Computed values

With BEEF-vdW, we obtain for Mg substituting for Ti in ZrTi6Sb6 (P6/mmm) (1 in 12) (remark: doubtful: it includes the strain energy of another functional's geometry) an energy of substitution of 1.15 eV. With MS1, we obtain for Li replacing Ni (Li_Ni) in CoPtNiAl3 intermetallic (#123) (sublattice concentration 1/8) (remark: doubtful: it includes the strain energy of another functional's geometry) an energy of substitution of 1.16 eV. Calculations on Ga replacing Zn (Ga_Zn) (site 2 of 2) in cadmium mercury zinc telluride CdHgZnTe3 (#156) (sublattice concentration 1/8) with HSE06 hybrid DFT (remark: doubtful: it includes the strain energy of another functional's geometry) yield an energy of substitution of 1.08 eV. Calculations on Ag substituting for Zn in wurtzite ZnSe (P63mc) (1 in 18) with r²SCAN+rVV10 yield an energy of substitution of 2.24 eV. Calculations on Ba replacing Cs (Ba_Cs) in cesium thallium indium iodide CsTlIn2I4 (#10) (sublattice concentration 1/4) with PET-MAD-S 1.6 (machine-learned potential) yield an energy of substitution of -1.15 eV. Calculations on Pd replacing Nb (Pd_Nb) (site 2 of 2) in niobium diselenide (#194) (sublattice concentration 1/16) with rVV10 yield an energy of substitution of 1.87 eV. Calculations on Mg substituting for Cd in CdAs2 (I4122) (1 in 8) with BLYP (remark: doubtful: it includes the strain energy of another functional's geometry) yield an energy of substitution of -0.97 eV. With SG4, we obtain for Re replacing Ti (Re_Ti) in calcium titanium oxide CaTi2O4 (#63) (sublattice concentration 1/12) (remark: doubtful: it includes the strain energy of another functional's geometry) an energy of substitution of 5.39 eV. With PET-OMat-S (machine-learned potential), we obtain for Te replacing Se (Te_Se) in Th2N2Se (#164) (sublattice concentration 1/6) an energy of substitution of 1.12 eV. With DFT (PBEsol), we obtain for Ag replacing Au (Ag_Au) (next to 6 Al and 4 Au) in Au3Al2 intermetallic (#62) (sublattice concentration 1/24) an energy of substitution of 0.69 eV. Calculations on Mn substituting for Ti (12-fold site) in Ti6Ga2P (P-62m) (1 in 18) with r2SCAN meta-GGA yield an energy of substitution of 0.99 eV. Calculations on N replacing O (N_O) (3-fold site) in sodium ruthenium bismuth oxide NaRuBi2O6 (#146) (sublattice concentration 1/18) with DFT (PBEsol) yield an energy of substitution of 3.16 eV. With DFT (PBEsol), we obtain for Sn substituting for Ga in La2Ni3Ga2 (P21/m) (1 in 8) an energy of substitution of 0.13 eV. With MACE-MPA-0 (machine-learned potential), we obtain for Al replacing Si (Al_Si) in ThSi2-type yttrium disilicide (sublattice concentration 1/20) an energy of substitution of -0.23 eV. With r2SCAN meta-GGA, we obtain for V substituting for Ag in L12 Pt3Ag (Pm-3m) (1 in 8) (remark: doubtful) an energy of substitution of -2.30 eV. Calculations on Cd replacing Ge (Cd_Ge) in chalcopyrite-type ZGP (sublattice concentration 1/8) with rev-vdW-DF2 (remark: doubtful: it includes the strain energy of another functional's geometry) yield an energy of substitution of 1.44 eV. Calculations on Cr replacing vanadium (Cr_V) in VPd2Cu intermetallic (#69) (sublattice concentration 1/8) with SevenNet-0 (machine-learned potential) yield an energy of substitution of 0.53 eV. With AM05, we obtain for Pb substituting for Ba in BaCN2 (R-3c) (1 in 12) (remark: doubtful: it includes the strain energy of another functional's geometry) an energy of substitution of 3.74 eV. With r²SCAN+SOC, we obtain for Zn substituting for Al (next to 6 Al, 3 Hf and 3 Nb) in Hf3NbAl2C2 (P3m1) (1 in 8) an energy of substitution of 0.81 eV. With vdW-DF2, we obtain for Sn replacing P (Sn_P) in CrVO4-type aluminium phosphate (sublattice concentration 1/8) (remark: doubtful: it includes the strain energy of another functional's geometry) an energy of substitution of 6.30 eV. With r2SCAN meta-GGA, we obtain for Cr replacing Mo (Cr_Mo) (site 2 of 2) in titanium molybdenum carbide TiMoC (#160) (sublattice concentration 1/8) an energy of substitution of 0.66 eV. Calculations on Al replacing W (Al_W) (next to 3 S and 3 Te) in ordered TaWS3.5Te0.5 (#156) (sublattice concentration 1/8) with PET-OMat-S (machine-learned potential) (remark: doubtful: it includes the strain energy of another functional's geometry) yield an energy of substitution of 1.63 eV. Calculations on Se replacing S (Se_S) (next to 1 Ag, 1 Sc and 2 Sn) in scandium silver tin sulfide ScAgSnS4 (#74) (sublattice concentration 1/16) with r2SCAN meta-GGA yield an energy of substitution of 0.24 eV. With r2SCAN meta-GGA, we obtain for Ag substituting for Ta in TaAs (I41md) (1 in 18) an energy of substitution of 3.51 eV.